At the PET-OMat-S (machine-learned potential) level, TiWPt2Si2 (P2_1/m, #11) shows an atomic volume of 15 Å^3/atom.

According to r²SCAN, W3Ge (Pm-3n, #223) has an electronic DOS in a window of about ±0.2 eV centered on the Fermi energy of 0.448 states/eV per atom, a Hill shear modulus of 134.2 GPa, a Young's modulus E in the Hill approximation of 347.8 GPa, an elastic stiffness constant C11 of 521.3 GPa, an elastic stiffness constant C12 of 164.9 GPa and an elastic stiffness constant C44 of 110.9 GPa.

According to HLE17, Zn3SeTe2 (C222, #21) (-1.5% equibiaxial strain in (001)) has a m_e* of 0.10 m_e.

At the HSE level, Mg4Ta2O9 (P321, #150) shows a calculated electronic band gap of 2.5 eV.

At the PBEsol+DMFT level, Ti2WAl2 (C2/m) (at 15 GPa) shows a calculated electronic band gap of 0.0 eV.

According to MACE-MPA-0 (machine-learned potential), NbNi7 (Fm-3m) has a lowest Γ-point phonon frequency excluding acoustic modes (imaginary reported as negative) of 96.26 cm⁻¹.

At the r²SCAN level, Au2CdSiTe4 (I-42m, #121) shows a Hill shear modulus of 16.14 GPa, a Young's modulus E in the Hill approximation of 43.93 GPa, an elastic stiffness constant C11 of 67.26 GPa, an elastic stiffness constant C12 of 46.11 GPa, an elastic stiffness constant C13 of 45.65 GPa and an elastic stiffness constant C33 of 63.06 GPa.

At the r²SCAN level, Ni3Co3Ga2 (Pmmm) (+3.6% biaxial strain in the (001) plane) shows an electronic DOS in a window of about ±0.2 eV centered on the Fermi energy of 0.759 states/eV per atom, a degree of spin polarisation around E_F of -65.75 % and a largest local magnetic moment (spin contribution) of 1.889 μ_B.

At the r²SCAN+rVV10 level, Pb3Ge7 (I-4m2, #119) (lattice fixed to that of Sn3Ge7) shows an electronic DOS in a window of about ±0.2 eV centered on the Fermi energy of 0.178 states/eV per atom.

According to HSE06+D3, Ga2TeS (P3m1, #156) (P3m1-ordered, unlike-pair fraction 33%) has a calculated electronic band gap of 0.5 eV.

At the GGA-PBEsol level, La6Co2Pt (P-31m) (on the lattice of La6Co2Ni) shows a bulk modulus B of 28 GPa.

According to r²SCAN+SOC, Sc2AlSb (Cmcm, #63) (lattice fixed to that of Sc2SnSb) has a calculated electronic band gap of 0.0 eV.